First-principles data

Crystal & Symmetry & System & Theory & Remark & Ionization potential [eV] & lab value \\
\hline
(112̄0) ilmenite sodium antimonate surface & R3̄, #148 & 5.3 Å thick film & HSE06@PBE & - & 8.06 & - \\
Sn₂BiNbO₆ & R3, #146 & sheet, 2-layer & rev-vdW-DF2 & doubtful & 5.25 & - \\
(010) In₂AlAs₂Sb surface & Imm2, #44 & 8.6 Å thick film & PBE+D3 & - & 4.56 & - \\
(110) YSc₄N₅ surface & I4/m, #87 & 20.4 Å thick film & PBE & - & 3.87 & - \\
(110) zinc blende mercury sulfide surface & - & 16.7 Å thick film & HSE06 & - & 6.08 & HgS (phase not stated): ionisation energy 5.9 eV (photoelectric threshold) \\
(001) rutile tin dioxide surface & P4₂/mnm, #136 & 8.0 Å thick film & r2SCAN & - & 6.71 & SnO2 (P42/mnm): ionisation energy 7.9 eV (valence band maximum relative to vacuum) \\
(112̄0) Mg₂SSe surface & R3m, #160 & 8.3 Å thick film & r2SCAN & - & 6.55 & - \\
wurtzite CuCl & P63mc & (11-20) surface, 7.7 Å film & LDA & - & 5.42 & - \\
BiSbTe₃ & - & neutral V_Te (next to 1 Bi and 2 Sb) in a sheet, cell size N_atoms = 20 & PBEsol & doubtful & 4.74 & - \\
(112̄0) InY₂AlN₄ surface & P3m1, #156 & 5.4 Å thick film & RPBE & - & 3.42 & - \\
(0001) CoAlO₃ surface & R3̄, #148 & 17.1 Å thick film & TPSS & - & 6.17 & - \\
corundum-type In2O3 & R-3c & (0001) surface, 4.8 Å film & PBEsol & - & 5.65 & In2O3 (Ia-3): ionisation energy 8.15 eV \\
InGaS₂ & R3m, #160 & sheet, 1-layer & HSE06@PBE & doubtful & 7.07 & - \\
BaSrF₂I₂ & - & sheet & PBE & - & 6.71 & - \\
(112̄0) PbSnSTe surface & R3m, #160 & 6.5 Å thick film & PBEsol & - & 4.41 & - \\
(112̄0) CuGaSTe surface & R3m, #160 & 6.0 Å thick film & HSE06 & - & 5.56 & - \\
LaYO3 & P21/m & (010) surface, 5.7 Å film & PBE0@PBE & - & 5.45 & - \\
(112̄0) α-germanium telluride surface & - & 4.2 Å thick film & PBEsol & - & 4.67 & - \\
WMoS₃Se & Pm, #6 & sheet, 3-layer & optB86b-vdW & doubtful & 5.77 & - \\
InGaSSe & - & sheet & PBE0@PBE & doubtful & 6.67 & - \\
PtSSe & C2/m & sheet, 1 layer & LDA & - & 6.08 & - \\
(100) Ga₂NP surface & Pmn2₁, #31 & 7.0 Å thick film & PBEsol & - & 5.62 & - \\
(010) marcasite-type osmium diphosphide surface & - & 14.7 Å thick film & LAK & - & 5.66 & - \\
Pt₃S₃TeSe₂ & - & sheet & PBE & doubtful & 5.26 & - \\